DFT-r2SCAN run on SrAu₂F₈ (strontium gold fluoride) (I422) finished: F_vib(50 K) = 48 meV/atom, F_vib(100 K) = 44 meV/atom, F_vib(200 K) = 27 meV/atom, F_vib(298 K) = 1 meV/atom, F_vib(600 K) = -118 meV/atom, F_vib(1000 K) = -332 meV/atom
r²SCAN+rVV10 run on Tl₂HgSnSe₄ (thallium mercury tin selenide) (I4̄2m) finished: F_vib(50 K) = 15 meV/atom, F_vib(100 K) = 4 meV/atom, F_vib(200 K) = -32 meV/atom, F_vib(298 K) = -79 meV/atom, F_vib(600 K) = -269 meV/atom, F_vib(1000 K) = -581 meV/atom